RbLiPtCl6 (space group P312) / r²SCAN+rVV10 / CBM effective mass: 8.20 m_e
Ca4IrZn3 (space group Pmm2) / r2SCAN meta-GGA / Ir 5d orbital occupancy per atom: 8.8 / EF-referenced center of mass of the occupied Ir 5d partial DOS: -1.91 eV / Zn 3d orbital occupancy per atom: 10 / EF-referenced center of mass of the occupied Zn 3d partial DOS: -7.35 eV